GaAl(H2S)BrCl5·H2O in P-1
functional: the Bethe-Salpeter equation (on r²SCAN's bands)
BSE binding energy of the lowest singlet exciton: 1.784 eV
singlet–triplet exchange splitting of the lowest exciton: 357.1 meV
oscillator strength of the first bright exciton along its strongest polarization direction: 0.3 per nm³
total oscillator strength per unit volume of the lowest-energy bright exciton: 0.10 per nm³
energy difference ΔE between the first non-dark singlet state and the lowest singlet state: 5 meV
first bright exciton energy above S1: 5 meV

CsMoOBr3F2 in P-1
functional: the Bethe-Salpeter equation (on r²SCAN's bands)
BSE binding energy of the lowest singlet exciton: 1.356 eV
first bright exciton energy above S1: 117 meV
energy difference ΔE between the first non-dark singlet state and the lowest singlet state: 117 meV
total oscillator strength per unit volume of the lowest-energy bright exciton: 0.14 per nm³
oscillator strength of the first bright exciton along its strongest polarization direction: 0.4 per nm³
singlet–triplet exchange splitting of the lowest exciton: 487.0 meV

K2AgVSe4 in Fddd
functional: the Bethe-Salpeter equation (on r²SCAN's bands)
BSE binding energy of the lowest singlet exciton: 0.401 eV
first bright exciton energy above S1: 28 meV
energy difference ΔE between the first non-dark singlet state and the lowest singlet state: 28 meV
total oscillator strength per unit volume of the lowest-energy bright exciton: 0.66 per nm³
oscillator strength of the first bright exciton along its strongest polarization direction: 2.0 per nm³
singlet–triplet exchange splitting of the lowest exciton: 126.0 meV

BaB3N3F2 in P-1
functional: the Bethe-Salpeter equation (on r²SCAN's bands)
BSE binding energy of the lowest singlet exciton: 1.110 eV
first bright exciton energy above S1: 22 meV
energy difference ΔE between the first non-dark singlet state and the lowest singlet state: 22 meV
total oscillator strength per unit volume of the lowest-energy bright exciton: 4.17 per nm³
oscillator strength of the first bright exciton along its strongest polarization direction: 12.5 per nm³
singlet–triplet exchange splitting of the lowest exciton: 124.3 meV

HfTi3O8 in P-4m2, gap: G0W0
functional: the Bethe-Salpeter equation (on r²SCAN's bands)
BSE binding energy of the lowest singlet exciton: 0.294 eV
first bright exciton energy above S1: 131 meV
energy difference ΔE between the first non-dark singlet state and the lowest singlet state: 0.000 meV
total oscillator strength per unit volume of the lowest-energy bright exciton: 1.27 per nm³
oscillator strength of the first bright exciton along its strongest polarization direction: 1.9 per nm³
singlet–triplet exchange splitting of the lowest exciton: 12.5 meV

C12H10 in P21/c
functional: the Bethe-Salpeter equation (on r²SCAN's bands)
BSE binding energy of the lowest singlet exciton: 1.431 eV
first bright exciton energy above S1: 310 meV
energy difference ΔE between the first non-dark singlet state and the lowest singlet state: 310 meV
singlet–triplet exchange splitting of the lowest exciton: 1096.9 meV

SrO2 in Pa-3, gap: G0W0
functional: the Bethe-Salpeter equation (on r²SCAN's bands)
BSE binding energy of the lowest singlet exciton: 2.415 eV
first bright exciton energy above S1: 30 meV
energy difference ΔE between the first non-dark singlet state and the lowest singlet state: 0.000 meV
total oscillator strength per unit volume of the lowest-energy bright exciton: 0.25 per nm³
oscillator strength of the first bright exciton along its strongest polarization direction: 0.3 per nm³
singlet–triplet exchange splitting of the lowest exciton: 1015.3 meV

K3TaO4 in P2/c, gap: G0W0
functional: the Bethe-Salpeter equation (on r²SCAN's bands)
BSE binding energy of the lowest singlet exciton: 1.382 eV
first bright exciton energy above S1: 116 meV
energy difference ΔE between the first non-dark singlet state and the lowest singlet state: 57 meV
total oscillator strength per unit volume of the lowest-energy bright exciton: 0.17 per nm³
oscillator strength of the first bright exciton along its strongest polarization direction: 0.5 per nm³
singlet–triplet exchange splitting of the lowest exciton: 375.9 meV

ZrHI3 in Ima2
functional: the Bethe-Salpeter equation (on r²SCAN's bands)
BSE binding energy of the lowest singlet exciton: 0.599 eV
singlet–triplet exchange splitting of the lowest exciton: 234.4 meV
oscillator strength of the first bright exciton along its strongest polarization direction: 0.8 per nm³
total oscillator strength per unit volume of the lowest-energy bright exciton: 0.26 per nm³
energy difference ΔE between the first non-dark singlet state and the lowest singlet state: 9 meV
first bright exciton energy above S1: 163 meV

KMg2ScS4 in P-3m1, gap: G0W0
functional: the Bethe-Salpeter equation (on r²SCAN's bands)
BSE binding energy of the lowest singlet exciton: 0.607 eV
energy difference ΔE between the lowest bright exciton and the lowest singlet state: 60 meV
energy difference ΔE between the first non-dark singlet state and the lowest singlet state: 60 meV
total oscillator strength per unit volume of the lowest-energy bright exciton: 1.92 per nm³
oscillator strength of the first bright exciton along its strongest polarization direction: 2.9 per nm³
singlet–triplet exchange splitting of the lowest exciton: 34.4 meV

BaPdSc4O4(OH)8 in P-1
functional: the Bethe-Salpeter equation (on r²SCAN's bands)
BSE binding energy of the lowest singlet exciton: 2.223 eV
singlet–triplet exchange splitting of the lowest exciton: 466.2 meV
energy difference ΔE between the first non-dark singlet state and the lowest singlet state: 1959 meV
first bright exciton energy above S1: 2054 meV

Be2B3C2N7 in P1
functional: the Bethe-Salpeter equation (on r²SCAN's bands)
BSE binding energy of the lowest singlet exciton: 0.572 eV
first bright exciton energy above S1: 0.000 meV
energy difference ΔE between the first non-dark singlet state and the lowest singlet state: 0.000 meV
total oscillator strength per unit volume of the lowest-energy bright exciton: 3.91 per nm³
oscillator strength of the first bright exciton along its strongest polarization direction: 11.7 per nm³
singlet–triplet exchange splitting of the lowest exciton: 218.1 meV